Calculated properties

LaPdSi₂ in Cmcm, No. 63 | r²SCAN | main component Vzz of the EFG tensor at La: 3.88 ×10²¹ V/m² | ηQ(La): 0.37 | La quadrupolar coupling magnitude: 19.3 MHz | highest-frequency La NQR line: 4.08 MHz | main component Vzz of the EFG tensor at Pd: 2.45 ×10²¹ V/m² | ηQ(Pd): 0.63
Cu3GeSe2S2 in Fmm2 | r²SCAN | main component Vzz of the EFG tensor at Ge: 0.25 ×10²¹ V/m² | ηQ(Ge): 0.38 | Ge quadrupolar coupling magnitude: 1.18 MHz | highest-frequency Ge NQR line: 0.194 MHz | main component Vzz of the EFG tensor at Se: 27.5 ×10²¹ V/m² | ηQ(Se): 0.09
Ba2PdH2S10O34 in P-1 | r²SCAN | main component Vzz of the EFG tensor at Ba: -1.51 ×10²¹ V/m² | ηQ(Ba): 0.68 | Ba quadrupolar coupling magnitude: 8.64 MHz | highest-frequency Ba NQR line: 4.64 MHz | main component Vzz of the EFG tensor at H: 2.54 ×10²¹ V/m² | ηQ(H): 0.16
Mg3Ag2Al in Fd-3m | r²SCAN | main component Vzz of the EFG tensor at Mg: -1.23 ×10²¹ V/m² | ηQ(Mg): 0.27 | Mg quadrupolar coupling magnitude: 5.90 MHz | highest-frequency Mg NQR line: 1.74 MHz | main component Vzz of the EFG tensor at Ag: 0.31 ×10²¹ V/m² | ηQ(Ag): 0.00
Y₈Sb₃PTe₄ in R3̄m, No. 166 | r2SCAN+rVV10 | main component Vzz of the EFG tensor at Sb: -1.30 ×10²¹ V/m² | ηQ(Sb): 0.72 | Sb quadrupolar coupling magnitude: 17.1 MHz | highest-frequency Sb NQR line: 4.73 MHz | main component Vzz of the EFG tensor at P: 0.53 ×10²¹ V/m² | ηQ(P): 0.00
La₂RuIrB₂N₂ in P4̄m2, No. 115 | r²SCAN | main component Vzz of the EFG tensor at La: -7.45 ×10²¹ V/m² | ηQ(La): 0.05 | La quadrupolar coupling magnitude: 37.1 MHz | highest-frequency La NQR line: 7.95 MHz | main component Vzz of the EFG tensor at Ru: 14.3 ×10²¹ V/m² | ηQ(Ru): 0.00
Sc2Ni3Rh in R-3m | r²SCAN | main component Vzz of the EFG tensor at Sc: 0.76 ×10²¹ V/m² | ηQ(Sc): 0.00 | Sc quadrupolar coupling magnitude: 4.02 MHz | highest-frequency Sc NQR line: 0.862 MHz | main component Vzz of the EFG tensor at Ni: -3.39 ×10²¹ V/m² | ηQ(Ni): 0.28
Ba6Rh2Au in P-31m | r²SCAN | main component Vzz of the EFG tensor at Ba: -5.56 ×10²¹ V/m² | ηQ(Ba): 0.76 | Ba quadrupolar coupling magnitude: 31.7 MHz | highest-frequency Ba NQR line: 17.3 MHz | main component Vzz of the EFG tensor at Rh: -1.63 ×10²¹ V/m² | ηQ(Rh): 0.00
Cr₅Ga in Cmmm, No. 65 | r²SCAN | main component Vzz of the EFG tensor at Ga: 2.27 ×10²¹ V/m² | ηQ(Ga): 0.55 | Ga quadrupolar coupling magnitude: 9.40 MHz | highest-frequency Ga NQR line: 4.93 MHz
K₂AgRhCl₆ in P3̄m1, No. 164 | r2SCAN+rVV10 | main component Vzz of the EFG tensor at K: 0.73 ×10²¹ V/m² | ηQ(K): 0.00 | K quadrupolar coupling magnitude: 1.07 MHz | highest-frequency K NQR line: 0.533 MHz | main component Vzz of the EFG tensor at Ag: -3.25 ×10²¹ V/m² | ηQ(Ag): 0.00
SnN₂Te₂ in C2/m, No. 12 | r2SCAN+rVV10 | main component Vzz of the EFG tensor at Sn: -0.33 ×10²¹ V/m² | ηQ(Sn): 0.38 | main component Vzz of the EFG tensor at N: -11.5 ×10²¹ V/m² | ηQ(N): 0.01 | N quadrupolar coupling magnitude: 5.66 MHz | highest-frequency N NQR line: 4.25 MHz
Sc₂PdGe₂ in C2/m, No. 12 | r²SCAN | main component Vzz of the EFG tensor at Pd: 4.43 ×10²¹ V/m² | ηQ(Pd): 0.38 | Pd quadrupolar coupling magnitude: 70.6 MHz | highest-frequency Pd NQR line: 20.6 MHz